LuHTeSe (Pm); rVV10; formation enthalpy: -0.9 eV/atom
La4Hg3Ga (#166); r2SCAN+SOC; formation enthalpy: -0.6 eV/atom
V3ReW2P6 (#162); SevenNet-l3i5 (machine-learned potential); formation enthalpy: -0.5 eV/atom
ordered Mg0.2Hg0.2Zn0.6S (#160); DFT-r2SCAN; formation enthalpy: -0.9 eV/atom
Cu2ZnSnSeTe3 (#8); DFT-r2SCAN; formation enthalpy: -0.3 eV/atom
AgCuHgGeSe4 (#82); PET-OMAD-S (machine-learned potential); formation enthalpy: -0.2 eV/atom
NbAuAl2 (#123); DFT-PBEsol; formation enthalpy: -0.4 eV/atom
ordered ZrRhAs0.75P0.25 (#215); DFT (LDA); formation enthalpy: -1.1 eV/atom
Sc2TiZn (#123); DFT-r2SCAN; formation enthalpy: -0.1 eV/atom
Ca2MgRu2 (#71); DFT (LDA) (remark: doubtful: it includes the strain energy of another functional's geometry); formation enthalpy: 0.1 eV/atom
antiperovskite Ti3InN; PET-OMat-S (machine-learned potential); formation enthalpy: -0.9 eV/atom
Cd2Zn2STe3 (Pm); PET-OMat-S (machine-learned potential); formation enthalpy: -0.5 eV/atom